Simulation summary

formula	symmetry	case	functional	result	measured
MgZn3O4	P63mc	temperature: 300	HSE06 hybrid DFT	lattice thermal conductivity along c at 300 K by the Boltzmann equation in HSE06 36.36 W/(m K)	-
tetragonal Al2GeTe	I-42d	temperature: 300	HSE06 hybrid DFT	lattice thermal conductivity along c at 300 K by the Boltzmann equation in HSE06 21.61 W/(m K)	-
monoclinic BaPbLa2Ga2O8	P2_1	temperature: 300	HSE06 hybrid DFT	lattice thermal conductivity along c at 300 K by the Boltzmann equation in HSE06 1.69 W/(m K)	-
monoclinic TiV2O7	P2_1/c	temperature: 300	HSE06 hybrid DFT	lattice thermal conductivity along c at 300 K by the Boltzmann equation in HSE06 1.91 W/(m K)	-
monoclinic Si3As4	C2/m	temperature: 300	HSE06 hybrid DFT	lattice thermal conductivity along c at 300 K by the Boltzmann equation in HSE06 8.70 W/(m K)	-
antifluorite Na2O	-	temperature: 300, grain: 20	HSE06 hybrid DFT	lattice thermal conductivity along c at 300 K by the Boltzmann equation in HSE06 9.18 W/(m K)	-
rutile SnO2	P4_2/mnm	temperature: 300	HSE06 hybrid DFT	lattice thermal conductivity along c at 300 K by the Boltzmann equation in HSE06 61.11 W/(m K); rise in the lattice thermal conductivity in HSE06 at 300 K with one isotope of each element 5.6 %	thermal conductivity 51.4 W/(m K) (tetragonal, single crystal, along c, 298 K, laser flash)
orthorhombic LiBO2	Pna2_1	temperature: 300	HSE06 hybrid DFT	lattice thermal conductivity along c at 300 K by the Boltzmann equation in HSE06 38.66 W/(m K)	-
hexagonal LiScSn3O8	P6_3mc	temperature: 300	HSE06 hybrid DFT	lattice thermal conductivity along c at 300 K by the Boltzmann equation in HSE06 9.29 W/(m K); rise in the lattice thermal conductivity in HSE06 at 300 K with one isotope of each element 2.7 %	-
monoclinic Tl2La4Ag4Te9	C2/m	temperature: 300	HSE06 hybrid DFT	lattice thermal conductivity along c at 300 K by the Boltzmann equation in HSE06 0.26 W/(m K)	-
rhombohedral WTe7O24	R-3	temperature: 300	HSE06 hybrid DFT	lattice thermal conductivity along c at 300 K by the Boltzmann equation in HSE06 49.82 W/(m K)	-
Ti2Co2SnTe	P-4m2	temperature: 300	HSE06 hybrid DFT	lattice thermal conductivity along c at 300 K by the Boltzmann equation in HSE06 19.54 W/(m K)	-